Simulation summary

compound & system & theory & lattice constant a [Å] & lattice constant b [Å] & mean distance to the nearest neighbour [Å] & height between the outermost atoms [Å] \\
\hline
InPb & (010) surface slab, parent-cubic {110} orientation, with a thickness of about 10 Å & GGA-PBEsol & 5.821 & 5.928 & 3.229 & 8.291 \\